HSE06-D3(BJ)//r2SCAN+rVV10 predicts that the reaction Hf(NO3)4 → Hf(NO3)3* + NO3* at a full inhibitor layer of (dimethylamino)trimethylsilane (bound by SiMe3(NMe2) + H* → SiC3H9* + C2H7N; 2.5 per nm²) on a-HfO2 (6.7 OH/nm²) (1.19 nm² surface unit cell) (remark: not checked against measurements; one patch of a glass that a learned potential made; the top may be a constrained point on the way into the layer; the top of the way in, as none of the reaction's own was located) has an ETS relative to the separated reactants of -0.02 eV and an inhibitor-induced shift in transition-state energy (inhibited minus uninhibited surface, each at its best site) of 2.26 eV. transition-state theory on rev-vdW-DF2//r2SCAN+rVV10 gives the reaction MoCl5 → MoCl4* + Cl* at a full inhibitor layer of benzoic acid (bound by PhCOOH → C7H5O2* + ½ H2; 5.6 per nm²), less one molecule per cell, on TiN(100) (clean surface) (cell footprint 1.78 nm², gas pressure set to 10 Pa) (remark: not checked against measurements; each molecule is taken to wait as the bound ion; from a constrained structure, not a true saddle; the top may be a constrained point on the way into the layer; with estimated vibrations) a log10 of the back-reaction rate constant in s⁻¹ at 400 °C of -9.0 and a log10 of the reaction probability at 400 °C of -20.2. r2SCAN+rVV10 predicts that the reaction O-[C3H9Si]* + GaMe3 → O-GaMe2* + [C3H9Si]Me (GaMe3 = trimethylgallium) at a full inhibitor layer of (dimethylamino)trimethylsilane (bound by SiMe3(NMe2) + H* → SiC3H9* + C2H7N; 2.8 per nm²), less one molecule per cell, on a-SiO2 (4.1 OH/nm²) (1.45 nm² surface unit cell) (remark: one patch of a glass that a learned potential made; the slab has a lower form) has a TS bond length of the reacting Si–C pair of 2.52 Å, a TS bond length of the reacting Ga–O pair of 2.03 Å, a TS bond length of the reacting Si–O pair of 2.14 Å and a TS bond length of the reacting Ga–C pair of 2.07 Å. transition-state theory on optB88-vdW//r2SCAN+rVV10 predicts that the reaction C5H14NSi* → CH2* + C4H12NSi* at a full inhibitor layer of (dimethylamino)trimethylsilane (bound by SiMe3(NMe2) → SiC5H14N* + ½ H2; 1.9 per nm²) on bare Ru(0001) (1.57 nm² cell) (remark: r2SCAN+rVV10 missed its lab check on layers' densities and losses; a lower path may exist; with estimated vibrations) has an Arrhenius activation energy of the forward reaction at 250 °C of 0.29 eV, a 250 °C rate constant in the forward direction, as log10(k/s⁻¹) of 10.1 and a log10(forward TOF / s⁻¹) at 250 °C, without the back reaction of 10.1. transition-state theory on rev-vdW-DF2//r2SCAN+rVV10 predicts that (cyclopentadienyl)tris(dimethylamido)zirconium adsorbed on a full inhibitor layer of (dimethylamino)trimethylsilane (bound by SiMe3(NMe2) → SiC5H14N* + ½ H2; 2.0 per nm²) on bare W(110) surface (1.48 nm² surface unit cell) (remark: not checked against measurements; with estimated vibrations) has a log10 of the first-order rate constant for molecular desorption in s⁻¹ at 150 °C of 12.3. transition-state theory on rev-vdW-DF2//r2SCAN+rVV10 predicts that the reaction Ru(tmm)(CO)3 → Ru(tmm)(CO)2* + CO* (Ru(tmm)(CO)3 = tricarbonyl(trimethylenemethane)ruthenium) at a full inhibitor layer of benzenethiol (bound by PhSH → C6H5S* + ½ H2; 5.4 per nm²) on bare Cu(111) (1.48 nm² cell, gas at 10 Pa) (remark: not checked against measurements; a surface atom is drawn up, over an unknown barrier; from a constrained structure, not a true saddle; the final products' energy is unknown; with estimated vibrations) has a log10 of the net rate per site in s⁻¹ at 150 °C, ignoring competing reactions of -31.9, a log10 of the net rate per site in s⁻¹ at 250 °C, ignoring competing reactions of -26.0 and a log10 of the net rate per site in s⁻¹ at 350 °C, ignoring competing reactions of -22.0. r2SCAN+rVV10 gives the reaction Ru(C5H5)(CO)2* + H2 → RuH(C5H5)(CO)2* + H* (with that H on an atom that held the fragment) on β-Si3N4(0001) with 6.0 OH and 6.0 NH per nm², carrying the product of O-H* + RuCpEt(CO)2 → O-Ru(C5H5)(CO)2* + C2H6 (1.50 nm² cell) (remark: not checked against measurements; the slab has a lower form) an Ea from the adsorbed state of 1.45 eV and an ETS relative to the separated reactants of 1.37 eV.